{"compound": "tetragonal ScNiRh2", "space_group": "P4/mmm, tetragonal", "method": "DFT (r2SCAN)", "DOS(EF) [per eV per atom]": 0.98}
{"compound": "monoclinic Sc3Cu2Ga4", "space_group": "C2/m, monoclinic", "method": "DFT (r2SCAN)", "DOS(EF) [per eV per atom]": 0.46}
{"compound": "BaIn2Ge2", "space_group": "P-3m1", "method": "DFT (r2SCAN)", "DOS(EF) [per eV per atom]": 0.074}
{"compound": "monoclinic Sr3Cu2Si4", "space_group": "C2/m, monoclinic", "method": "DFT (r2SCAN)", "DOS(EF) [per eV per atom]": 0.41}
{"compound": "monoclinic BaIrIn", "space_group": "P2_1/c, monoclinic", "method": "DFT (r2SCAN)", "DOS(EF) [per eV per atom]": 0.44}
{"compound": "monoclinic Sc4Fe2In5", "space_group": "P2/m, monoclinic", "method": "DFT (r2SCAN)", "DOS(EF) [per eV per atom]": 0.63}
{"compound": "rhombohedral La2Al17", "space_group": "R-3m, rhombohedral", "method": "DFT (r2SCAN)", "DOS(EF) [per eV per atom]": 0.49}
{"compound": "tetragonal Zr4PdGa", "space_group": "I422, tetragonal", "method": "DFT (r2SCAN)", "DOS(EF) [per eV per atom]": 1.01}